Computed values

| Formula | System | Functional | Change in slab dipole per cell along the outward normal from before to after the step, once any volatile product has left [e Å] |
|---|---|---|---|
| α-cristobalite SiO2(101) at a hydroxyl coverage of 4.9 nm⁻² (one OH per silanol Si) | reaction O-H* + SnBr4 → O-SnBr3* + HBr (first ligand exchange), cell area 1.63 nm² | r2SCAN+rVV10 | 0.18 |